First-principles data

We ran r2SCAN on monoclinic Mg4SnBi [C2/c] and found that its unscreened Drude plasma frequency ħω_p is 4.13 eV, its minimum unscreened plasma energy over polarizations is 3.77 eV, its position of the lowest plasmon resonance is 12.37 eV, its total solar absorptance of an opaque surface is 46 %, its T_vis of a 10 nm film is 13 % and its width of the hyperbolic region is 0.00 eV.
When YMgAl3 [Cmcm] is calculated with r2SCAN, the unscreened Drude plasma frequency ħω_p is 4.08 eV, the minimum unscreened plasma energy over polarizations is 2.00 eV, the position of the lowest plasmon resonance is 14.21 eV, the total solar absorptance of an opaque surface is 36 %, the T_vis of a 10 nm film is 14 % and the width of the hyperbolic region is 0.00 eV.
When monoclinic NbPd2Au [Pm] is calculated with r2SCAN, the unscreened Drude plasma frequency ħω_p is 3.96 eV, the minimum unscreened plasma energy over polarizations is 2.67 eV, the position of the lowest plasmon resonance is 20.98 eV, the total solar absorptance of an opaque surface is 42 %, the T_vis of a 10 nm film is 15 % and the width of the hyperbolic region is 0.00 eV.
We ran r2SCAN on orthorhombic BaAuZn2Al [Imm2] and found that its unscreened Drude plasma frequency ħω_p is 4.62 eV, its minimum unscreened plasma energy over polarizations is 4.06 eV, its position of the lowest plasmon resonance is 9.87 eV, its −Re(ε)/Im(ε) at a wavelength of 633 nm is 0.46, its total solar absorptance of an opaque surface is 35 % and its T_vis of a 10 nm film is 26 %.
We ran r2SCAN on hexagonal Sc8RhIn3 [P63mc] and found that its unscreened Drude plasma frequency ħω_p is 1.00 eV, its minimum unscreened plasma energy over polarizations is 0.84 eV, its position of the lowest plasmon resonance is 12.89 eV, its −Re(ε)/Im(ε) at a wavelength of 633 nm is 0.03, its total solar absorptance of an opaque surface is 46 % and its T_vis of a 10 nm film is 29 %.
We ran r2SCAN on orthorhombic Zr2IrPd [Amm2] and found that its unscreened Drude plasma frequency ħω_p is 3.96 eV, its minimum unscreened plasma energy over polarizations is 3.31 eV, its position of the lowest plasmon resonance is 12.41 eV, its total solar absorptance of an opaque surface is 44 %, its T_vis of a 10 nm film is 24 % and its width of the hyperbolic region is 0.00 eV.
When orthorhombic Y2ScRu [Imm2] is calculated with r2SCAN, the unscreened Drude plasma frequency ħω_p is 3.28 eV, the minimum unscreened plasma energy over polarizations is 2.65 eV, the position of the lowest plasmon resonance is 11.64 eV, the total solar absorptance of an opaque surface is 45 %, the T_vis of a 10 nm film is 27 % and the width of the hyperbolic region is 0.00 eV.
We ran r2SCAN on tetragonal Ir2NbGa [I4/mmm] and found that its unscreened Drude plasma frequency ħω_p is 3.42 eV, its minimum unscreened plasma energy over polarizations is 2.41 eV, its position of the lowest plasmon resonance is 15.27 eV, its total solar absorptance of an opaque surface is 45 %, its T_vis of a 10 nm film is 17 % and its width of the hyperbolic region is 0.00 eV.
We ran r2SCAN on orthorhombic La3Ag9Al2 [Immm] and found that its unscreened Drude plasma frequency ħω_p is 3.29 eV, its minimum unscreened plasma energy over polarizations is 2.74 eV, its position of the lowest plasmon resonance is 10.19 eV, its −Re(ε)/Im(ε) at a wavelength of 633 nm is 0.67, its total solar absorptance of an opaque surface is 33 % and its T_vis of a 10 nm film is 31 %.
When cubic SrCaMgAl [F-43m] is calculated with r2SCAN, the unscreened Drude plasma frequency ħω_p is 4.26 eV, the position of the lowest plasmon resonance is 10.59 eV, the −Re(ε)/Im(ε) at a wavelength of 633 nm is 0.18, the total solar absorptance of an opaque surface is 38 %, the T_vis of a 10 nm film is 25 % and the mean imaginary part of the interband dielectric function from 800 to 2500 nm is 24.
When ZrIn3 [I4/mmm] is calculated with r2SCAN, the unscreened Drude plasma frequency ħω_p is 4.09 eV, the minimum unscreened plasma energy over polarizations is 2.93 eV, the position of the lowest plasmon resonance is 12.95 eV, the total solar absorptance of an opaque surface is 41 %, the T_vis of a 10 nm film is 12 % and the width of the hyperbolic region is 0.00 eV.
We ran r2SCAN on cubic Laves phase HfW2 and found that its unscreened Drude plasma frequency ħω_p is 4.62 eV, its position of the lowest plasmon resonance is 21.62 eV, its total solar absorptance of an opaque surface is 42 %, its T_vis of a 10 nm film is 13 % and its mean imaginary part of the interband dielectric function from 800 to 2500 nm is 24.
When tetragonal Ca5AgAu2 [I4/mcm] is calculated with r2SCAN, the unscreened Drude plasma frequency ħω_p is 3.03 eV, the minimum unscreened plasma energy over polarizations is 2.93 eV, the position of the lowest plasmon resonance is 8.86 eV, the −Re(ε)/Im(ε) at a wavelength of 633 nm is 1.4, the total solar absorptance of an opaque surface is 28 % and the T_vis of a 10 nm film is 48 %.
We ran r2SCAN on orthorhombic Y4PdAu3 [Pmm2] and found that its unscreened Drude plasma frequency ħω_p is 3.77 eV, its minimum unscreened plasma energy over polarizations is 2.90 eV, its position of the lowest plasmon resonance is 12.20 eV, its −Re(ε)/Im(ε) at a wavelength of 633 nm is 0.63, its total solar absorptance of an opaque surface is 38 % and its T_vis of a 10 nm film is 38 %.
When tetragonal Sc5Ni4Zn [P4/mmm] is calculated with r2SCAN, the unscreened Drude plasma frequency ħω_p is 5.55 eV, the minimum unscreened plasma energy over polarizations is 5.10 eV, the position of the lowest plasmon resonance is 13.48 eV, the total solar absorptance of an opaque surface is 42 %, the T_vis of a 10 nm film is 48 % and the width of the hyperbolic region is 0.00 eV.
We ran r2SCAN on rhombohedral Sr3Pt2 [R-3] and found that its unscreened Drude plasma frequency ħω_p is 2.12 eV, its minimum unscreened plasma energy over polarizations is 1.94 eV, its position of the lowest plasmon resonance is 6.77 eV, its total solar absorptance of an opaque surface is 52 %, its T_vis of a 10 nm film is 41 % and its width of the hyperbolic region is 0.00 eV.